According to PBEsol, neutral silicon on the gallium site (4-fold site) in Ga<sub>3</sub>La<sub>2</sub>Pt<sub>4</sub>Si (No. 115) (30-atom supercell, referenced to the pure elements) has a formation enthalpy of -0.47 eV.